We ran HSE06 hybrid DFT on MnFeAu4Ag12 [P-1] and found that its calculated electronic band gap is 0.0 eV.

We ran TASK on Bi incorporated on the S sublattice (site 1 of 3) in wurtzite-stannite Cu₂CdSiS₄ (on 1 of 16 sublattice sites) and found that its calculated largest eigenvalue gap in the neighborhood of the Fermi level is 1.024 eV and its calculated energy gap between occupied and unoccupied states is 0.361 eV. Measurements on undoped Cu2CdSiS4 (orthorhombic, Pmn21) find a band gap of 2.45 eV.

We ran DFT (PBEsol) on a TaNi₄Ga(010) slab [C2/m] (film thickness 3.9 Å) and found that its WF is 4.8 eV.

When a (101)-oriented film of Sc₅Cu₄Al (slab thickness ca. 13 Å, Miller indices {510} referred to the underlying cubic lattice) is calculated with r2SCAN meta-GGA, the WF is 3.6 eV.

When Hf2CN [P4/nmm] is calculated with MACE-MPA-0 (machine-learned potential), the formation energy per atom is -1.5 eV per atom.

We ran HSE06 hybrid DFT on RuCu₄Al₅ [Cm] and found that its D(E) averaged from about 0.4 eV below to about 0.4 eV above EF is 0.263 states/eV per atom.

When a sheet of Ge4SSe2Te [Pm] (2 layers) is calculated with r²SCAN+rVV10+SOC (remark: doubtful), the E_vac − E_CBM is 3.5 eV.

When ScInGaN3 [C2/m] is calculated with DD-r²SCANH, the calculated largest eigenvalue gap in the neighborhood of the Fermi level is 2.774 eV and the calculated energy gap between occupied and unoccupied states is 2.774 eV.

We ran HSE06 hybrid DFT on GeSi₅ [C2] and found that its calculated largest eigenvalue gap in the neighborhood of the Fermi level is 1.070 eV and its calculated energy gap between occupied and unoccupied states is 1.070 eV.

When Ti₂ZnGa [P4/mmm] is calculated with vdW-DF3-opt1, the D(E) averaged from about 0.4 eV below to about 0.4 eV above EF is 0.866 states/eV per atom.

We ran r2SCAN meta-GGA on a neutral vacancy on the Zn sublattice in Ti₃Zn₂N [P4₁32] (24-site supercell, all Δμ = 0 relative to the elemental phases) and found that its defect formation enthalpy ΔHf is 2.4 eV.

We ran r²SCAN+D3(BJ) on a free-standing 2D crystal of ordered MoSe₀.₅S₁.₅ [Pm] (layer number N = 1) (remark: doubtful) and found that its ionization potential (IP) is 6.2 eV.